MgCd4SeTe4 (space group Cm), Sb substituting for Te (site 4 of 4), 12.5% Sb by DFT-r2SCAN => lattice constant a 15.18 Å, unit-cell edge length b 4.481 Å, c-axis lattice parameter 11.24 Å, average nearest-neighbor distance at the 4-coordinate dopant site 2.781 Å, per-atom volume change ΔV/V0 -0.303 %
triclinic HfZr2S3Te3 (space group P1), two-dimensional crystal, 1 layer by HSE12s => calculated energy band gap 0.32 eV
MgHf3Pd4 (space group P4/mmm), neutral Hf vacancy (site 1 of 3), 32-atom cell by BEEF-vdW => DOS near EF (about ±0.4 eV) 0.716 states/eV per atom
tetragonal Mg2SeTe (space group I-42d), (110)-oriented surface, 13.1 Å film by MS-B86bl => E_vac − E_CBM 2.85 eV
In4Al3As4Sb3 (space group Imm2), neutral As vacancy (site 3 of 4), 28-atom cell by DFT-r2SCAN => average outward displacement of the defect's nearest neighbors -0.175 Å, largest host-atom relaxation distance 0.961 Å
trigonal Zr3Co8In (space group P3m1) by SevenNet-0 (machine-learned potential) => bulk modulus 162 GPa
monoclinic Mo2SeTe3 (space group P2/m) by rVV10 => harmonic average of the effective mass of holes over crystal directions 2.131 m_0, Voigt–Reuss–Hill shear modulus 26.36 GPa, E_Hill 65.33 GPa, ν_VRH 0.239
triclinic Li6CuB4O10 (space group P1), neutral lithium vacancy defect (site 2 of 6), 42-atom cell, from the pure elements by DFT-PBEsol => E_f 2.64 eV
tetragonal Co8Au (space group I4/mmm), (001)-oriented surface, 5.3 Å film by DFT-PBEsol => WF 4.85 eV
cubic KRbU2O6 (space group Fm-3m) by PBEsol+U => highest phonon frequency at q = 0 for the cell used in the calculation 807.3 cm-1, max. atomic spin moment ms 0.868 μB, energy of mixing ΔE_mix (reference states: RbUO3 and KUO3, both in space group Pm-3m) 0.441 meV atom⁻¹
HfPtPd2, (100)-oriented film, about 10 Å thick ({110} on the underlying tetragonal axes) by vdW-DF3-opt1 => WF 4.55 eV
Mg2AgO6I (space group R3), Zn substituting for Ag, 1 in 4 by DFT-HSE06 => calculated energy gap between occupied and unoccupied states 0.000 eV